First-principles data

PET-MAD-S 1.6 (machine-learned potential) predicts that the (100) surface of Hf4RuRh3 (I4/mmm) (9.0 Å film) has a γ_surf of 1.85 J m-2. MS-PBEl predicts that a (001) slab of magnesium sesquicarbide (Mg2C3) (Pnnm, no. 58) (slab thickness = 9.3 Å) has a γ_surf of 1.02 J m-2. r2SCAN+SOC gives the Ga5PAs2Sb2(100) surface (I-4m2, no. 119) (slab thickness = 6.2 Å) (remark: doubtful: it includes the strain energy of another functional's geometry) a γ_surf of 0.68 J m-2. HSE06 gives a (100) slab of YPd2Sn2 intermetallic (P4/nmm, no. 129) (slab thickness = 6.6 Å) (remark: doubtful: it includes the strain energy of another functional's geometry) a γ_surf of 1.06 J m-2. HSE06 gives a (10-11) slab of Ir2Cu3 intermetallic (R-3m, no. 166) (slab thickness = 9.2 Å) (remark: doubtful: it includes the strain energy of another functional's geometry) a γ_surf of 2.26 J m-2. PET-OMat-S (machine-learned potential) gives a (11-20) slab of dihafnium sulfide (Hf2S) (P6_3/mmc, no. 194) (slab thickness = 5.0 Å) a γ_surf of 1.68 J m-2. PBEsol gives the (110) surface of Mg3VRh4 (P4/mmm) (4.3 Å film) a γ_surf of 1.72 J m-2. PBEsol predicts that a (110) slab of lanthanum yttrium sulfide (LaYS3) (P2_1/m, no. 11) (slab thickness = 10.6 Å) has a γ_surf of 0.77 J m-2. PBEsol gives a (010) slab of V2CuGa intermetallic (P2_1/m, no. 11) (slab thickness = 4.7 Å) a γ_surf of 2.18 J m-2. PBEsol predicts that a (100) slab of HfTi2Al2 intermetallic (P4/mbm, no. 127) (slab thickness = 14.7 Å) has a γ_surf of 2.14 J m-2. PBEsol gives a (101) slab of FeBi2 intermetallic (I4/mcm, no. 140) (slab thickness = 10.9 Å) a γ_surf of 0.46 J m-2. WC gives a (110) slab of V3Mo2Rh intermetallic (P4/mmm, no. 123) (slab thickness = 8.6 Å) (remark: doubtful: it includes the strain energy of another functional's geometry) a γ_surf of 2.77 J m-2.